First-principles data

Task: estimate the DFT (PBEsol) result for the (100) surface plane of orthorhombic Al₃Ga₂P₂As₃ (Imm2) (8.0 Å thin film) (remark: doubtful: it includes the strain energy of another functional's geometry).
Answer: surface energy 0.82 J/m²

Task: estimate the DFT (r2SCAN) result for the (100) surface plane of tetragonal NbVO₄ (I4̄m2) (7.8 Å thin film).
Answer: ionization potential 4.91 eV